| Compound | Space group | System | Theory | Remark | Result |
|---|---|---|---|---|---|
| Cs3RbTe2 | P-4m2 | Br substituting for Te, 1 in 8 | HSE | - | calculated widest gap near the Fermi level 1.971 eV; net spin moment of the cell 1 μB; largest spin moment on one atom 0.006 μB |
| cobalt trichloride (CoCl3) | - | ultrathin sheet | HSE | - | calculated widest gap near the Fermi level 3.563 eV; calculated gap between filled and empty levels 3.563 eV |
| Cd4Zn3S5Te2 | R3m | neutral Vac_S (site 1 of 5), supercell size: 42 atoms | HISS+SOC | - | calculated widest gap near the Fermi level 0.370 eV; calculated gap between filled and empty levels 0.370 eV |
| H2InAsO5 | P-1 | - | M05-2X | - | calculated widest gap near the Fermi level 8.038 eV; calculated gap between filled and empty levels 8.038 eV |
| Ga6AlSb7 | P1 | neutral Vac_Ga (site 4 of 6), supercell size: 28 atoms | HSE | - | calculated widest gap near the Fermi level 0.620 eV; calculated gap between filled and empty levels 0.000 eV |
| YAgZrS4 | Imma | neutral H_i, supercell size: 28 atoms | HSE | - | calculated widest gap near the Fermi level 1.474 eV; calculated gap between filled and empty levels 0.000 eV |
| BeCdHgS3 | P3m1 | neutral Vac_S (next to 3 Cd and 1 Hg), supercell size: 24 atoms | HSE | - | calculated widest gap near the Fermi level 2.157 eV; calculated gap between filled and empty levels 2.157 eV |
| BaSrBiSbO6 | R3 | neutral Sb interstitial, 30-atom cell | r²SCAN | - | calculated widest gap near the Fermi level 0.933 eV; calculated gap between filled and empty levels 0.000 eV |
| InGa2As3 | P-4m2 | Si_Ga (site 2 of 3), 1/8 substitution | HSE | - | calculated widest gap near the Fermi level 0.681 eV; calculated gap between filled and empty levels 0.000 eV |
| HgZn5S4Se2 | P1 | - | WC | - | calculated widest gap near the Fermi level 0.824 eV; calculated gap between filled and empty levels 0.824 eV |
| ilmenite nickel(II) titanate | - | P_O, 1/24 substitution | HSE | not the ground state | calculated widest gap near the Fermi level 1.745 eV; calculated gap between filled and empty levels 1.745 eV; net spin moment of the cell 15 μB; largest spin moment on one atom 1.723 μB |
| NaBa3SbO6 | R-3c | neutral O vacancy, 44-atom cell | HSE | - | calculated widest gap near the Fermi level 3.036 eV; calculated gap between filled and empty levels 3.036 eV |